First-principles data

* pristine monoclinic HfO2(-111), O atom (bonded to H and O, and to Hf of the surface; donating an H bond to O) of intact adsorbed H2O2, coverage 0.76 per nm²: HSE06 ΔSCF on r2SCAN+rVV10 geometries (remark: not checked against measurements; at best metastable, as a reacted form is lower; less sure, as electrons probably drifted into a level that the hole pulls down) O 1s core-level shift with respect to O bound to H and another O in gaseous H2O2 -2.55 eV
* alpha-cristobalite SiO2 (101) surface carrying 4.9 × 10¹⁴ single silanols/cm², band of the symmetric N-C stretch of CH3 bonded to N (one mode per cell) at the reacting site after the step O-H* + SiMe2(NMe2)2 → O-SiMe2(NMe2)* + HNMe2, 1.6 nm² cell: PBEsol (remark: not checked against measurements; the product may have lower forms) integrated IR absorption intensity per cell, polarised along the surface normal 45 km/mol